Computed values

crystal & symmetry & theory & formation energy [eV/atom] \\
\hline
Mg$_4$V$_2$O$_9$ & #165 & r2SCAN & -2.79 \\
WMo & #227 & r2SCAN & 0.00 \\
Li$_2$BeSiO$_4$ & #7 & r2SCAN & -2.83 \\
double perovskite LiLa$_2$OsO$_6$ & - & r2SCAN & -2.72 \\